First-principles data

a learned potential, at 300 K with vibrations, on a structure that the potential relaxed and DFT didn't predicts that Hf4Al3 in P6/mmm has a vibrationally corrected equilibrium volume at room temperature (machine learning interatomic potential) of 19.19 A^3/atom.